Simulation summary

Compound  Space group  Case  Method  Remark  Result
TaZnN2  #123  -  DFT (r2SCAN)  -  ΔE_f -0.61 eV/atom
Ga3ScO6  #187  -  DFT (PBEsol)  -  ΔE_f -2.21 eV/atom
InCu2Ag3  #187  -  PET-OMat-S (machine-learned potential)  -  elastic stiffness coefficient c44 32.01 GPa; ν (Hill average) 0.356; longitudinal acoustic velocity (polycrystalline average) 3.632 km/s; v_t (polycrystal) 1.716 km/s; Debye temperature from elastic wave velocities 223.8 K
RhIrMoW  #47  -  PET-OMat-S (machine-learned potential)  -  bulk modulus B 297 GPa
Ga4Cu2Fe  #139  on the lattice of FeCu2Al4  PET-OMat-S (machine-learned potential)  -  lowest zone-centre optic mode frequency (negative when imaginary) 65.52 1/cm
Mn2La2O3S2  #139  -  DFT (PBEsol)  not the ground state  volume per atom 15.6 Å3/atom
Ga3InP2Sb2  #160  -  DFT (r2SCAN)  -  lowest zone-centre optic mode frequency (negative when imaginary) 31.75 1/cm
Zn3CdSeTe3  #25  -  rMGGAC  -  calculated minimum vertical band gap 2.284 eV
TiSc2GeN  #123  -  DFT (r2SCAN)  -  volume per atom 15.5 Å3/atom
BaY2S3  P-3m1  -  DFT (PBEsol)  without LO-TO splitting  highest-frequency Γ mode without LO–TO splitting 291 1/cm
Li2CdGeSe2Te2  Fmm2  -  DFT (r2SCAN)  -  ΔE_f -0.73 eV/atom
Cu2Sr2GeSi  #99  -  optB86b-vdW  -  volume per atom 21.9 Å3/atom
Zr2Cu3  P4/nmm  -  r²SCAN+SOC  -  calculated band-gap energy 0.00 eV
MgBa2S3  #71  -  PET-OMAD-S (machine-learned potential)  -  lowest zone-centre optic mode frequency (negative when imaginary) -149.7 1/cm
AgCa2Sb  #225  -  DFT-LDA  -  ΔE_f -0.75 eV/atom
IrRh5  #123  -  DFT (r2SCAN)  -  ρ_ph(300 K) in the ab plane 5.573 uOhm cm; ρ_c (phonon-limited, 300 K) 6.196 uOhm cm; electron-phonon coupling constant λ 0.414; electron mean free path at 300 K 7.054 nm